crystal	symmetry	system	theory	remark	result	measured
Ag<sub>2</sub>MgSe<sub>4</sub>Sn	P-42m, no. 111	-	strained cells' stresses (r2SCAN)	-	longitudinal modulus used as AMSET input 67 GPa	-
Bi4Te2Se	R-3m	-	r2SCAN+D4	-	E<sub>f</sub> -0.24 eV/atom	-
HgPSbSn<sub>3</sub>	P2<sub>1</sub>/m, no. 11	-	r2SCAN+rVV10	-	B<sub>0</sub> 38 GPa	-
Ag<sub>2</sub>Al<sub>2</sub>Se<sub>3</sub>Te	C2, no. 5	-	HSE06 hybrid DFT	-	total magnetic moment per atom 0.00 μB/atom	-
La<sub>2</sub>O<sub>7</sub>Pd<sub>2</sub>	Fd-3m, no. 227	-	r2SCAN+rVV10	-	B<sub>0</sub> 183 GPa	-
zinc-blende CoO	-	-	r2SCAN+U+rVV10	without scattering by spins	lattice thermal conductivity along the a axis at 300 K from the Boltzmann transport equation with r2SCAN+U 68.66 W m-1 K-1; r2SCAN+U phonon thermal conductivity in the b direction at 300 K from the Boltzmann transport equation 68.66 W m-1 K-1; phonon thermal conductivity in the c direction at 300 K from the BTE with r2SCAN+U force constants 68.66 W m-1 K-1; orientation-averaged κ<sub>ph</sub> at 300 K with all elements monoisotopic (Boltzmann transport, r2SCAN with a Hubbard U correction) 68.71 W m-1 K-1; lattice thermal conductivity along the most conductive direction at 300 K (BTE, r2SCAN+U) 68.66 W m-1 K-1	-
HfMo<sub>5</sub>Ta<sub>6</sub>	Immm, no. 71	-	linear response in r2SCAN	-	λ 0.48	-
AlInS<sub>3</sub>	P6<sub>1</sub>, no. 169	-	HSE06 with spin-orbit coupling where it matters, at 300 K	-	density of states effective mass of holes calculated with the HSE06 hybrid functional 7.04 m_0	-
Ga<sub>2</sub>Se<sub>5</sub> (10-1)	C2/m, no. 12	-	r2SCAN meta-GGA	-	surface energy γ 0.04 J m-2	-
BaSnTe<sub>4</sub>Tl<sub>2</sub>	I-42m, no. 121	-	MPB, on r2SCAN with the gap of HSE06	the shortest wavelength that was tried	shortest anomalous-dispersion wavelength λ<sub>min</sub> of a waveguide 1317 nm	-
weberite-type Ba<sub>2</sub>O<sub>7</sub>U<sub>2</sub>	-	-	r2SCAN meta-GGA	-	E<sub>f</sub> -3.55 eV/atom	Ba2O7U2 (phase not stated): formation enthalpy = -3740 kJ/mol (298.15 K, solution calorimetry)
MnFe7	Pmmm	-	r2SCAN meta-GGA	-	maximum local magnetic moment 3.39 Bohr magnetons; saturation magnetic polarisation J<sub>s</sub> 2.68 T; unsigned degree of spin polarisation at E<sub>F</sub> 64 %; energy by which FM order is favored over the best competing order 9 meV per magnetic atom	-
As<sub>4</sub>Cd<sub>2</sub>SiSn	I-4, no. 82	temperature: 300	HSE06 hybrid DFT	-	phonon thermal conductivity in the direction of highest conductivity at 300 K from HSE06 Boltzmann transport calculations 7.05 W m-1 K-1; average isotopically pure lattice thermal conductivity at 300 K (BTE, HSE06) 6.98 W m-1 K-1; relative contribution of four-phonon processes to the scattering of heat-carrying modes at 300 K, from the Boltzmann transport equation with HSE06 12.7 %; thermal-conductivity-weighted median phonon mean free path at 300 K from HSE06 BTE calculations 241.8 nm; lattice thermal conductivity κ<sub>a</sub> at 300 K (Boltzmann transport, HSE06 hybrid functional) 7.05 W m-1 K-1; lattice thermal conductivity along the b axis at 300 K from the Boltzmann transport equation with HSE06 7.05 W m-1 K-1	-
CaGa<sub>10</sub>O<sub>16</sub>	R3m, no. 160	-	r2SCAN meta-GGA	-	shear modulus μ 61 GPa; E 164 GPa	-
Pr<sub>3</sub>Sb<sub>2</sub>Te	Immm, no. 71	-	r2SCAN+rVV10	-	shear modulus μ 36 GPa; E 91 GPa	-
perovskite MnO<sub>3</sub>Ti	-	-	r2SCAN+U	-	shear modulus μ 104 GPa; E 268 GPa	-